[PBEsol] monoclinic Ca4PdIn (C2/c) (remark: without LO-TO splitting): highest optical phonon frequency at Γ = 217 cm-1
[PBEsol] tetragonal WRh (P4/mmm) (remark: without LO-TO splitting): highest optical phonon frequency at Γ = 188 cm-1